Computed values

1. 4H-silicon carbide, P substituting for C adjacent to an interstitial O atom (P_C–O_i), 4H polytype, charge 0, spin 1/2, on the quasi-cubic site of C, about C1 symmetry, nucleus: Si with 1 O at 1.62 Å and 3 C at 1.85 to 1.89 Å, with the most spin: DD-PBE0 on HSE06 geometries (remark: this charge is never the stable one; probably depends on the cell's size; sensitive to the k-mesh; the isotropic part lacks core polarization) ²⁹Si a_iso -102 MHz, b(²⁹Si) (A∥ = a + 2b) -14.4 MHz
2. a free-standing (101) film of 6 cation layers cut from tetragonal (P42/nmc) ZrO2, indexed on a 3.6 × 3.6 × 5.2 Å cell, bare, doped with 1 Hf for Zr per 45 Å² cell, dopants in the middle layers: PBEsol on r2SCAN+rVV10 geometries (remark: not checked against measurements) solution energy (taking up monoclinic HfO2 and giving off monoclinic ZrO2) 0.062 eV per Hf, absolute change in vacuum-level offset upon doping 0.00 eV